DFT results

According to r2SCAN+rVV10+SOC, a neutral W monovacancy in tungsten mononitride (WN) (Pm-3m) (48-atom cell, N-rich) has a formation energy E_f of 3.30 eV.

According to r2SCAN meta-GGA, Hf at the Cu position in L12-ordered Au₃Cu (1 in 8) has a substitution energy of -1.25 eV.

At the HSE12s level, the (100) surface of Zr₃W₃N₄ (C2) (7.8 Å film) shows a N(E) within ~0.2 eV of E_F of 0.313 states/eV per atom.

According to HSE12, Nb at the Zr position in ordered Hf₀.₅Zr₀.₅Ag (P4mm) (25% Nb) has a N(E) within ~0.4 eV of E_F of 0.387 states/eV per atom.

At the DFT (PBEsol) level, a neutral Ir-on-Zr antisite in Zr2Ir3PtSi4 (P-4m2) (40-atom cell) shows a N(E) within ~0.4 eV of E_F of 0.423 states/eV per atom.

According to r2SCAN+SOC, the (10-10) surface of YPtSn (P-62m) (19.3 Å film) (remark: doubtful: it includes the strain energy of another functional's geometry) has a γ_surf of 1.38 J m⁻².

At the HSE06 hybrid DFT level, Sb at the Zn position in Cd₂ZnWO₆ (P2₁/c) (1 in 4) shows a substitution energy of 3.39 eV.

According to mBEEF, TiMo₂NbTe₇Se (Pm) has a N(E) within ~0.4 eV of E_F of 0.592 states/eV per atom.